Simulation summary

CuAg2SiSe4 (#82) by DFT (r2SCAN) → dNN(Si–Se) 2.29 Å, dNN(Cu–Se) 2.39 Å, dNN(Ag–Se) 2.61 Å
Gd4Si2O7S3 (#141) by DFT (r2SCAN) → dNN(Si–O) 1.62 Å, dNN(Gd–O) 2.32 Å, dNN(Gd–S) 2.79 Å
GaNbZr (#129) by DFT (r2SCAN) → dNN(Nb–Nb) 2.73 Å, dNN(Nb–Ga) 2.80 Å, dNN(Zr–Ga) 2.82 Å
SnInSe (#139) by r2SCAN+rVV10 → dNN(In–Se) 2.77 Å, dNN(In–Sn) 2.93 Å, dNN(Sn–Sn) 2.99 Å
PuPbAgCl6 (#102) by r2SCAN+rVV10 → dNN(Pu–Cl) 2.71 Å, dNN(Ag–Cl) 2.73 Å, dNN(Pb–Cl) 2.85 Å
Cr4OF11 (#1) by r2SCAN+U → dNN(Cr–O) 1.79 Å, dNN(Cr–F) 1.90 Å
Cu3Na4CsF12 (#204) by DFT (r2SCAN) → dNN(Cu–F) 1.84 Å, dNN(Na–F) 2.29 Å, dNN(Cs–F) 3.05 Å
AlLa4Si3 (#25) by DFT (r2SCAN) → dNN(Si–Si) 2.52 Å, dNN(Al–Si) 2.55 Å, dNN(La–Si) 3.19 Å, dNN(La–Al) 3.21 Å
K3(CO3)F (R-3c) by DFT (r2SCAN) → dNN(C–O) 1.30 Å, dNN(K–F) 2.58 Å
InCdKBr6 (#163) by r2SCAN+rVV10 → dNN(In–Br) 2.69 Å, dNN(Cd–Br) 2.77 Å, dNN(K–Br) 3.22 Å
V2Ti4Si3C3 (#15) by DFT (r2SCAN) → dNN(V–C) 2.02 Å, dNN(Ti–C) 2.11 Å, dNN(V–Si) 2.56 Å
FeCl2F (#52) by r2SCAN+U → dNN(Fe–F) 1.98 Å, dNN(Fe–Cl) 2.39 Å